{"formula": "Si(100)-(2×1) with OH- and H-capped dimer ends, the OH ends all on one side of the row", "case": "one impact of a neutral 25 eV Ar atom, incident along the normal, aimed at a point 0.1 Å from the highest Si atom, on a line that passes 0.97 Å from H 2.0 Å above the top and 0.73 Å from O 1.5 Å above the top, slab at 0 K, at the moment of the greatest force on the projectile", "xc": "r²SCAN", "remark": "not checked against measurements; one trajectory, not a mean", "potential energy relative to the slab at rest and the projectile at infinity [eV]": 7.13}